Simulation summary

Q: What does hybrid DFT (HSE06) give for the (11-20) surface of CaYSeS (R3m) (9.9 Å film)?
A: The calculated band gap is 0.00 eV.

Q: What does r²SCAN+D3(BJ)-ATM give for the (100) surface of Zn6S5Te (C2) (17.4 Å film)?
A: The calculated band gap is 2.35 eV.

Q: What does hybrid DFT (HSE06) give for the (0001) MnNi3 surface (P63/mmc) (6.1 Å slab)?
A: The calculated band gap is 0.00 eV.
When bulk MnNi3 (ordered fcc, Pm-3m) is measured, the band gap is 0 eV (metallic, no gap).

Q: What does hybrid DFT (HSE06) give for CoCuSn2 (P-6m2)?
A: The calculated band gap is 0.00 eV.

Task: estimate the hybrid DFT (HSE06) result for Tl3SeF (P21/m).
Answer: calculated band gap 0.79 eV

Q: What does HISS give for Ru4RhNi (P3m1)?
A: The calculated band gap is 0.00 eV.

Task: estimate the MVS result for a (0001)-oriented slab of Cu2Sn3 (ca. 13 Å thick, outermost tin exchanged for indium).
Answer: calculated band gap 0.00 eV

Task: estimate the DFT (PBEsol) result for the (100) Be4B surface (P4/nmm) (6.7 Å slab).
Answer: calculated band gap 0.00 eV